| Crystal | Symmetry | Method | Result |
|---|---|---|---|
| V2MnGa2 | No. 12 | r2SCAN | magnetization M 0.0 μB/atom |
| Ba2Cu2ZrS5 | No. 12 | r2SCAN | energy separation ΔE to the next valence band 0.06 eV |
| YNiZnGe2 | No. 119 | r2SCAN | elastic shear modulus 57.5 GPa; Young's modulus 147 GPa; Poisson's ratio 0.28; theoretical density 7.10 g/cc; B 111 GPa; Ranganathan–Ostoja-Starzewski anisotropy index 0.04 |
| ordered TiNiPdIn0.5Al0.5 | No. 115 | r2SCAN | electron occupation of the 3d subshell per titanium atom 2.8; occupied Ti 3d band center relative to the Fermi level -2.30 eV; electron occupation of the 3d subshell per nickel atom 8.9; occupied Ni 3d band center relative to the Fermi level -1.96 eV; electron occupation of the 4d subshell per palladium atom 9.2; occupied Pd 4d band center relative to the Fermi level -4.10 eV |
| Sc2NbFe9 | No. 166 | r2SCAN | electron occupation of the 3d subshell per scandium atom 2.0; occupied Sc 3d band center relative to the Fermi level -1.68 eV; electron occupation of the 4d subshell per niobium atom 4.2; occupied Nb 4d band center relative to the Fermi level -2.47 eV; electron occupation of the 3d subshell per iron atom 6.8; occupied Fe 3d band center relative to the Fermi level -2.36 eV |
| MoSb | No. 129 | r²SCAN+rVV10 | Fermi-level DOS projected onto Mo 4d orbitals (per eV per Mo atom) 0.72; Fermi-level DOS projected onto Sb 5s orbitals (per eV per Sb atom) 0.030; Fermi-level DOS projected onto Sb 5p orbitals (per eV per Sb atom) 0.17 |
| TlVW2O8 | No. 164 | r²SCAN+U | E_form -2.1 eV per atom |
| Mg6In5Ge | No. 10 | r2SCAN | optical dielectric constant (real part, 633 nm) -16; imaginary relative permittivity (2nk) at 633 nm 22 |
| Sc5Hf3 | No. 25 | r2SCAN | total spin mag. moment incl. SO coupling 0.28 μB per formula unit |
| Y4Te3Se | Cmmm | r²SCAN+rVV10 | reflectance dip wavelength 440 nm; minimum reflectance of the dip 15 % |
| Sr2LaZn2As4 | No. 12 | r²SCAN+rVV10 | elastic shear modulus 34.7 GPa; Young's modulus 86.6 GPa; Poisson's ratio 0.25; theoretical density 5.58 g/cc; B 56.4 GPa; Ranganathan–Ostoja-Starzewski anisotropy index 0.34 |
| CaYMgGa | No. 216 | r2SCAN | Bader volume averaged over Ca sites 15.2 Å3; Bader volume averaged over Y sites 21.6 Å3; Bader volume averaged over Mg sites 24.9 Å3; Bader volume averaged over Ga sites 40.1 Å3 |
| Y2OS | No. 129 | r2SCAN | Y–O nearest-neighbor distance 2.23 angstrom; Y–S nearest-neighbor distance 2.71 angstrom |
| Ti3Nb2MoB4 | No. 38 | r2SCAN | C11 421 GPa; C12 126 GPa; C13 129 GPa; C22 455 GPa; C23 129 GPa; C33 404 GPa |
| LiTlS | No. 129 | r²SCAN+rVV10 | computed minimum vertical gap between the valence and conduction bands 1.64 eV; bandgap calculated with spin–orbit coupling (SOC) 1.06 eV |
| MgGa2 | No. 194 | r2SCAN | electron occupation of the 4s subshell per gallium atom 1.1; occupied Ga 4s band center relative to the Fermi level -7.02 eV; electron occupation of the 4p subshell per gallium atom 2.6; occupied Ga 4p band center relative to the Fermi level -3.69 eV |
| SrAu2Zn | R-3m | r2SCAN | Au–Zn nearest-neighbor distance 2.68 angstrom; Sr–Au nearest-neighbor distance 3.27 angstrom |
| YbNi4P2 | No. 136 | r2SCAN | optical dielectric constant (real part, 633 nm) -3.9; imaginary relative permittivity (2nk) at 633 nm 14 |
| NdRu2Ge2 | No. 139 | r2SCAN | E_form -0.7 eV per atom |
| La3SbN2 | No. 59 | r2SCAN | electron occupation of the 5p subshell per antimony atom 3.9; occupied Sb 5p band centre relative to the VBM -1.65 eV; electron occupation of the 2p subshell per nitrogen atom 3.9; occupied N 2p band centre relative to the VBM -2.31 eV |
| SrBi2Te4 | No. 63 | r²SCAN+rVV10 | energy separation ΔE to the next valence band 0.06 eV |
| K2Co2F7 | Ama2 | r²SCAN+U | c-axis electron effective mass 34 m_0 |
| MgAgIn | No. 187 | r2SCAN | hyperbolic bandwidth 0.00 eV; ⟨ε_2^inter⟩ (800–2500 nm) 30 |
| CrOF | P21/c | HSE06 | computed minimum vertical gap between the valence and conduction bands 4.07 eV |